Q: What does GGA-PBEsol give for the (001) GeO2 surface (space group I4_1/amd) (13.7 Å film)?
A: The surface formation energy is 1.89 J m-2.